{"compound": "CaMg8", "space_group": "I4/mmm", "system": "point defect H_i", "method": "r2SCAN meta-GGA", "interstitial hydrogen binding energy [eV]": 0.15, "volume change on inserting one H atom [Å^3]": 4.0, "ΔM_tot of the cell on adding one H atom [μ_B]": 0.00}
{"compound": "Mo5C2", "space_group": "C2/c", "system": "point defect H_i", "method": "r2SCAN meta-GGA", "interstitial hydrogen binding energy [eV]": 0.32, "volume change on inserting one H atom [Å^3]": 1.5, "ΔM_tot of the cell on adding one H atom [μ_B]": 0.00}
{"compound": "Pt3Cu", "space_group": "Cmmm", "system": "interstitial H", "method": "r2SCAN meta-GGA", "interstitial hydrogen binding energy [eV]": -0.30, "volume change on inserting one H atom [Å^3]": 3.2, "ΔM_tot of the cell on adding one H atom [μ_B]": 0.00}
{"compound": "Zn2SiO4", "space_group": "Pbca", "system": "interstitial H", "method": "r2SCAN meta-GGA", "remark": "may include the filling of a band", "interstitial hydrogen binding energy [eV]": -1.44}
{"compound": "hcp Zn", "space_group": "P63/mmc", "system": "interstitial H", "method": "r2SCAN meta-GGA", "interstitial hydrogen binding energy [eV]": -0.84, "volume change on inserting one H atom [Å^3]": 10.6, "ΔM_tot of the cell on adding one H atom [μ_B]": 0.00}
{"compound": "AcCuIn4", "space_group": "Cmcm", "system": "point defect H_i", "method": "r2SCAN meta-GGA", "interstitial hydrogen binding energy [eV]": -0.28, "volume change on inserting one H atom [Å^3]": 4.4, "ΔM_tot of the cell on adding one H atom [μ_B]": 0.00}
{"compound": "Sc4Ni2In5", "space_group": "Pbam", "system": "point defect H_i", "method": "r2SCAN meta-GGA", "interstitial hydrogen binding energy [eV]": 0.74, "volume change on inserting one H atom [Å^3]": 2.3, "ΔM_tot of the cell on adding one H atom [μ_B]": 0.00}
{"compound": "Mg3HfCu8", "space_group": "P3m1", "system": "point defect H_i", "method": "r2SCAN meta-GGA", "interstitial hydrogen binding energy [eV]": -0.10, "volume change on inserting one H atom [Å^3]": 3.6, "ΔM_tot of the cell on adding one H atom [μ_B]": 0.00}
{"compound": "cubic TiAl3", "system": "point defect H_i", "method": "r2SCAN meta-GGA", "interstitial hydrogen binding energy [eV]": -0.69, "volume change on inserting one H atom [Å^3]": 1.8, "ΔM_tot of the cell on adding one H atom [μ_B]": 0.00}
{"compound": "Ge13Sb13Te32", "space_group": "P1", "system": "point defect H_i", "method": "r²SCAN+rVV10", "interstitial hydrogen binding energy [eV]": -0.40, "volume change on inserting one H atom [Å^3]": 5.9, "ΔM_tot of the cell on adding one H atom [μ_B]": 0.00}
{"compound": "Hf4SiN3", "space_group": "P63/mmc", "system": "interstitial H", "method": "r2SCAN meta-GGA", "interstitial hydrogen binding energy [eV]": -0.10, "volume change on inserting one H atom [Å^3]": 1.9, "ΔM_tot of the cell on adding one H atom [μ_B]": 0.00}
{"compound": "TiSiO4", "space_group": "F-43m", "system": "point defect H_i", "method": "r2SCAN meta-GGA", "interstitial hydrogen binding energy [eV]": -1.60, "volume change on inserting one H atom [Å^3]": -39.5, "ΔM_tot of the cell on adding one H atom [μ_B]": 1}
{"compound": "ThCu2Al3", "space_group": "P6/mmm", "system": "point defect H_i", "method": "r2SCAN meta-GGA", "interstitial hydrogen binding energy [eV]": -0.16, "volume change on inserting one H atom [Å^3]": 2.2, "ΔM_tot of the cell on adding one H atom [μ_B]": 0.00}
{"compound": "Pb16Zr12Ti3RuO48", "space_group": "P1", "system": "point defect H_i", "method": "r2SCAN meta-GGA", "interstitial hydrogen binding energy [eV]": 0.02, "volume change on inserting one H atom [Å^3]": 9.7, "ΔM_tot of the cell on adding one H atom [μ_B]": -1}
{"compound": "VMo2C2", "space_group": "R-3m", "system": "point defect H_i", "method": "r2SCAN meta-GGA", "interstitial hydrogen binding energy [eV]": -0.09, "volume change on inserting one H atom [Å^3]": 1.4, "ΔM_tot of the cell on adding one H atom [μ_B]": 0.00}
{"compound": "kotulskite (PdTe)", "system": "point defect H_i", "method": "r2SCAN meta-GGA", "interstitial hydrogen binding energy [eV]": -0.93, "volume change on inserting one H atom [Å^3]": 8.4, "ΔM_tot of the cell on adding one H atom [μ_B]": 0.00}
{"compound": "Co7Ge", "space_group": "Pmm2", "system": "interstitial H", "method": "r2SCAN meta-GGA", "interstitial hydrogen binding energy [eV]": -0.18, "volume change on inserting one H atom [Å^3]": 1.5}
{"compound": "BaFe3As3", "space_group": "P2_1/m", "system": "point defect H_i", "method": "r2SCAN meta-GGA", "interstitial hydrogen binding energy [eV]": -0.37, "volume change on inserting one H atom [Å^3]": 1.1, "ΔM_tot of the cell on adding one H atom [μ_B]": -0.14, "decrease in total magnetic moment on adding one H atom [μ_B]": 0.14}
{"compound": "Zr4SiTe2", "space_group": "I4/mcm", "system": "interstitial H", "method": "r2SCAN meta-GGA", "remark": "in a cell of 14 atoms", "interstitial hydrogen binding energy [eV]": 0.07, "volume change on inserting one H atom [Å^3]": 2.6}
{"compound": "NbNiAs", "space_group": "Pnma", "system": "point defect H_i", "method": "r2SCAN meta-GGA", "interstitial hydrogen binding energy [eV]": -0.80, "volume change on inserting one H atom [Å^3]": 2.9, "ΔM_tot of the cell on adding one H atom [μ_B]": 0.00}
{"compound": "ScMg5", "space_group": "Cmmm", "system": "point defect H_i", "method": "r2SCAN meta-GGA", "interstitial hydrogen binding energy [eV]": 0.49, "volume change on inserting one H atom [Å^3]": 0.2, "ΔM_tot of the cell on adding one H atom [μ_B]": 0.00}
{"compound": "cubic Lu2O3", "system": "point defect H_i", "method": "r2SCAN meta-GGA", "interstitial hydrogen binding energy [eV]": -2.16, "volume change on inserting one H atom [Å^3]": 1.3, "ΔM_tot of the cell on adding one H atom [μ_B]": 1}
{"compound": "Co3Ni2", "space_group": "R-3m", "system": "point defect H_i", "method": "r2SCAN meta-GGA", "interstitial hydrogen binding energy [eV]": -0.17, "volume change on inserting one H atom [Å^3]": 2.1}
{"compound": "Ti8C3N2", "space_group": "C2/m", "system": "point defect H_i", "method": "r2SCAN meta-GGA", "interstitial hydrogen binding energy [eV]": 0.76, "volume change on inserting one H atom [Å^3]": -0.6, "ΔM_tot of the cell on adding one H atom [μ_B]": 0.00}
{"compound": "YMg4Pd", "space_group": "Pmma", "system": "point defect H_i", "method": "r2SCAN meta-GGA", "interstitial hydrogen binding energy [eV]": 0.56, "volume change on inserting one H atom [Å^3]": -0.4, "ΔM_tot of the cell on adding one H atom [μ_B]": 0.00}
{"compound": "gamma-Ni31Si12", "system": "point defect H_i", "method": "r2SCAN meta-GGA", "interstitial hydrogen binding energy [eV]": -0.32, "volume change on inserting one H atom [Å^3]": 3.4, "ΔM_tot of the cell on adding one H atom [μ_B]": 0.00}